Simulation summary

HSE run on Fe2CoPtNi2 (space group P4mm), under biaxial strain of -2.4% in the (110) plane (remark: doubtful: it relaxed to a cell whose proportions differ from the given one's by over 8%) finished: calculated bandgap energy = 0.00 eV
Stillinger-Weber (force field) run on Cd3Zn2Se2Te3 (space group R3m) (remark: without LO-TO splitting) finished: maximum zone-center phonon frequency (no LO-TO splitting) = 293 cm^-1
HISS+SOC run on Ta3N5 (space group Cmcm), +1.5% biaxial strain in the (010) plane finished: calculated smallest direct gap = 3.006 eV
GGA-PBEsol run on InGaSTe (space group Pm), under biaxial strain of -2% in the (001) plane (remark: doubtful) finished: one-third of the trace of the high-frequency dielectric tensor = 15.47, directionally averaged long-wavelength refractive index = 3.934